Simulation summary

With harmonic transition-state theory on optB88-vdW//rev-vdW-DF2, we obtain for the reaction Al(hfac)(CH3)2* → Al(hfac)(CH3)* + CH3* on Rh(111) (hfac: hexafluoroacetylacetonate) (remark: the same calculation in rev-vdW-DF2 missed its lab check on barriers; a bond is so stretched that an adsorbate may be little more than its pieces; the barrier may be far too high, as the path may not begin at the reactant's lowest pose; the path may not begin at the reactant's pose) a log₁₀ of the forward rate constant k_f (s⁻¹) at 200 °C of 9.2, a log₁₀ of the forward rate constant k_f (s⁻¹) at 300 °C of 9.8 and a log₁₀ of the forward rate constant k_f (s⁻¹) at 400 °C of 10.1.
With r2SCAN ΔSCF on r2SCAN+rVV10 geometries, we obtain for a surface O atom (bonded to H and Hf, and to Al of the adsorbate; donating an H bond to O; level with the adsorbate-free surface's top heavy atom) beside intact adsorbed AlMe2Cl on monoclinic HfO2(-111) hydroxylated to 2.3 bridged and 2.3 terminal OH groups/nm² (surface concentration Γ = 0.76 nm⁻²) (remark: its lab check passed, but had no case like this) an O 1s core-level binding energy (CLBE, from the surface's pre-adsorption vacuum level, aligned to one measured peak) of 536.82 eV, a XPS chemical shift of O 1s from the substrate component of 1.62 eV, an O 1s BE shift from the substrate line (initial-state part only) of 0.38 eV and a final-state component of the O 1s CLS (referenced to the substrate line) of 1.24 eV.
Calculations on the reaction Ru(C5H5)(CO)2* + H2 → RuH(C5H5)(CO)2* + H* (with that H on an atom that held the fragment, and then RuC7H6O2 leaves to the gas) on amorphous SiO2 with 4.1 OH per nm², carrying the product of O-H* + RuCpEt(CO)2 → O-Ru(C5H5)(CO)2* + C2H6 (1.45 nm² cell) with optB88-vdW//r2SCAN+rVV10 (remark: not checked against measurements; one patch of a glass that a learned potential made; the precursor's own reaction is doubtful; the slab has a lower form) yield an activation energy from the adsorbed state of 1.13 eV, a TS energy relative to separated reactants of 1.02 eV, a reaction energy from the separated reactants to the adsorbed products of -0.46 eV, a reaction energy including product desorption, relative to the separated reactants of 0.64 eV and a product desorption energy of 1.10 eV.
With HSE06 on r2SCAN geometries, we obtain for an In atom (neighbours O at 2.12, 2.13, 2.20, 2.22, 2.24 and 2.40 Å; nearest metal Zn at 3.06 Å; 4.86 Å from the defect) at an O vacancy (charge +1; the missing O was bonded to 2 In and 1 Zn; nearest metals In at 2.0 Å, In at 2.0 Å, Zn at 2.2 Å, Zn at 3.1 Å and Ga at 3.1 Å) in amorphous InGaZnO4 of low density (5.24 g/cm³) (remark: a learned potential made the glass; this form is never the stable one in HSE06) an integrated s spin density within the atom's PAW sphere of 0.003 electrons, an α minus β p-electron population in the atom's PAW sphere of 0.001 electrons and an atomic d spin population ρ_d within the PAW radius of 0.000 electrons.
With RPBE//rev-vdW-DF2, we obtain for CCHC(C)CHC on the (10-11) surface of ruthenium (remark: the same calculation in rev-vdW-DF2 missed its lab check) a formation energy with CH4(g) and H2(g) as reference states of 7.33 eV.
With RPBE on rescaled rev-vdW-DF2 geometries, we obtain for H out-diffusion at Si-terminated CoSi2(111) (least strongly bound atom of the H adlayer (10.1 nm⁻², 5 per cell), from its lowest-energy site within 2.58 Å below the surface to its lowest-energy adsorption site, other adatoms remaining on the surface) (remark: not checked against measurements; the thin clean slab is slightly more stable with its upper planes slid; the saddle leads to a state with another adatom moved) an energy barrier for the entire pathway, neglecting zero-point vibrational energy of 0.49 eV.
With optB86b-vdW on r2SCAN geometries, we obtain for the point defect Ag_{Ta} in TaN (tantalum nitride) (#187) (element-rich limits at μ_i = μ_i(pure element) or where a vacancy formation energy reaches zero, other compounds neglected) (remark: not checked against measurements) an Ag impurity formation energy in the Ta-rich limit, referenced to bulk Ag of 5.08 eV and an Ag impurity formation energy in the N-rich limit, referenced to bulk Ag of 2.41 eV.
Calculations on a Hf atom (in C9H24HfN3; bonded to 3 N, and to 3 O of the surface) of the adsorbed product of the step O-H* + Hf(NEtMe)4 → O-Hf(NEtMe)3* + HNEtMe on hydroxylated β-Ga2O3(010) at a terminal OH coverage of 5.8 nm⁻² and a bridging OH coverage of 5.8 nm⁻² (surface concentration Γ = 0.73 nm⁻²) with r2SCAN+rVV10 (remark: the product may have lower forms) yield a shortest Hf–N bond length of 2.06 Å, a d_max(Hf–N) of 2.08 Å, a d_min(Hf_ads–O_surf) of 2.26 Å, a longest Hf–O(surf) bond length of 2.30 Å and a height h above the top non-H atom of the adsorbate-free slab of 0.6 Å.